DFT results

Measurements on CuGaO2 (R-3m) find a density of 6.034 g/cm³ (X-ray). According to PBEsol, 2H delafossite CuGaO2 has a density of 6.295 g/cm3, a mean nearest-neighbor separation of 1.880 Å, an a-axis length of 2.969 Å, a unit-cell edge length c of 11.42 Å and an average distance from the Ga site to its 6 nearest neighbors of 1.991 Å.
At the PET-MAD-S 1.6 (machine-learned potential) level, In2GaSc3N6 (space group Cm, No. 8) shows a lowest Γ-point phonon frequency excluding acoustic modes (imaginary reported as negative) of 84.39 1/cm.